First-principles data

Compound & Space group & Case & Method & Remark & X-ray absorption cross section at the first maximum of the chlorine K edge from the Bethe–Salpeter equation [Mb] \\
\hline
NdBi2O4Cl & P4/mmm & - & the Bethe-Salpeter equation for an X-ray absorption spectrum (on r2SCAN's bands) & - & 0.20 \\
orthorhombic TlNa$_{2}$Cl$_{3}$ & Pmc2$_{1}$, #26 & element: Cl, site: Cl2 & the Bethe-Salpeter equation for an X-ray absorption spectrum (on r2SCAN's bands) & at one of Cl's 3 sites & 0.21 \\
Lu(OH)2Cl & P21/m & - & the Bethe-Salpeter equation for an X-ray absorption spectrum (on r2SCAN's bands) & - & 0.24 \\
monoclinic Nd$_{5}$O$_{10}$Te$_{2}$Cl$_{3}$ & C2/m, #12 & - & the Bethe-Salpeter equation for an X-ray absorption spectrum (on r2SCAN's bands) & at one of Cl's 2 sites & 0.19 \\